Within DFT-HSE06, neutral antisite Mn on the Rh sublattice (Mn_Rh) in Rh2MnTeO8 (P2/m) (24-atom cell, from the pure elements) (remark: doubtful: it includes the strain energy of another functional's geometry) is found to have a formation energy of -2.39 eV.

Within AM05, a neutral missing Si atom (v_Si) (3-fold site) in PtLaSi2 (Cmcm) (32-atom cell, from the pure elements) (remark: doubtful: it includes the strain energy of another functional's geometry) is found to have a formation energy of 2.14 eV.

Neutral antisite Au on the As sublattice (Au_As) in Au4SrAs2 (P4_2/mnm) (28-atom cell, from the pure elements) was studied in r²SCAN+D3(BJ)-ATM, where its formation energy equals 0.05 eV.

Within PET-OMat-S (machine-learned potential), neutral antisite Pt on the Ge sublattice (Pt_Ge) (site 2 of 3) in CuPt3Ba2Ge4 (P-4m2) (30-atom cell, from the pure elements) is found to have a formation energy of 0.71 eV.

A neutral Hf-on-V antisite (site 1 of 4) in HfV8W3 (P3m1) (36-atom cell, from the pure elements) was studied in PET-OMat-S (machine-learned potential), where its formation energy equals 1.31 eV.

Within DFT-HSE06, neutral antisite Sr on the Y sublattice (Sr_Y) (site 3 of 3) in In4Y3Sr (P4/mmm) (32-atom cell, from the pure elements) (remark: doubtful: it includes the strain energy of another functional's geometry) is found to have a formation energy of 0.62 eV.

A neutral missing P atom (v_P) (site 1 of 5) in B6P5As (Cm) (24-atom cell, from the pure elements) was studied in rev-vdW-DF2 (remark: doubtful: it includes the strain energy of another functional's geometry), where its formation energy equals 4.99 eV.

A neutral missing Nb atom (v_Nb) in NbTa3C2N2 (P-6m2) (32-atom cell, from the pure elements) was studied in PET-OMat-S (machine-learned potential), where its formation energy equals 5.43 eV.

A neutral Ga vacancy in Ba2GaAsO (P-1) (30-atom cell, from the pure elements) was studied in DFT-HSE06 (remark: doubtful: it includes the strain energy of another functional's geometry), where its formation energy equals 1.34 eV.

Within DFT-r2SCAN, the neutral O self-interstitial (O_i) in Zn2Hg2OF6 (Fd-3m) (44-atom cell, from the pure elements) is found to have a formation energy of 0.90 eV.

A neutral Al-on-Au antisite in Au3Ag7Al (P3) (33-atom cell, from the pure elements) was studied in DFT-PBEsol, where its formation energy equals -0.40 eV.

A neutral Sb vacancy in YPb2SbO6 (C2/m) (40-atom cell, from the pure elements) was studied in DFT-PBEsol, where its formation energy equals 10.12 eV.